First-principles data

HSE06 hybrid DFT run on CaSnVO5 [C2/c] finished: sizes of the largest moments within atomic spheres (V) = 0.72 μB
HSE06 hybrid DFT run on VKBrCl4 [C2/m] finished: sizes of the largest moments within atomic spheres (V) = 0.92 μB